Computed values

Formula & System & Functional & Remark & Apparent activation barrier, referenced to the gas-phase reactant [eV] \\
\hline
the reaction SiH3OC(CH3)(CHC(CH3)(O))* → SiH2OC(CH3)(CHC(CH3)(O))* + H* on Mo(110) & - & optB88-vdW//rev-vdW-DF2 & the same calculation in rev-vdW-DF2 missed its lab check; it probably has a faster way to split & -4.16 \\
cyclo[CH(CH$_2$CH$_3$)CH$_2$CH$_2$CH$_2$CH$_2$]* + * → cyclo[C(CH$_2$CH$_3$)CH$_2$CH$_2$CH$_2$CH$_2$]* + H* over Ru(10$\bar{1}$1) & - & RPBE//rev-vdW-DF2 & - & 1.33 \\
the reaction Rh(cod)(Cp)* → Rh(cyclo[CCHCHCHCH])(cod)* + H* on Rh(211) & cod: 1,5-cyclooctadiene & RPBE//rev-vdW-DF2 & - & 0.66 \\